First-principles data

When a Cl atom occupying a S lattice site in cooperite (PtS) (on 1 of 16 sublattice sites) is calculated with r²SCAN, the lattice constant a is 3.501 Å, the lattice constant c is 6.147 Å, the mean distance from the doped site to its 4 nearest neighbours is 2.419 Å and the change in volume per atom is 0.889 %. When W2Te3S [Cm] is calculated with r2SCAN+rVV10 (remark: doubtful: two programs disagree under rev-vdW-DF2), the hole mass (harmonic mean over directions) is 1.295 m_e.